{"formula": "amorphous SiO₂ surface carrying 4.1 × 10¹⁴ OH/cm²", "case": "band of the O-H stretch of hydrogen-bonded OH bonded to Si (the lower in wavenumber of 2 such; one mode per cell) at the reacting site before the step O-H* + Si(nPr)(OMe)3 → O-Si(OMe)3* + C3H8, cell covering 1.5 square nanometres", "xc": "r2SCAN+rVV10", "remark": "such values missed their lab check in r2SCAN+rVV10; one small patch, and a learned potential made the glass; rough for a hydrogen-bonded group", "ν_anh (Morse estimate) [1/cm]": 3197}
{"formula": "an As vacancy near the interface of Al2O3 on In0.5Ga0.5As(110)", "case": "3.1 Å into the In0.5Ga0.5As from interface 1, the upper (110) face of In0.5Ga0.5As against Al2O3, at a site bonded to 2 Ga + 2 In", "xc": "r²SCAN", "remark": "one site in one model; shallow levels aren't counted; includes a wider rearrangement of the stack", "stable charge state q at EF = EV (In₀.₅Ga₀.₅As) [e]": 1, "stable charge state at the CBM of In₀.₅Ga₀.₅As [e]": 0.00}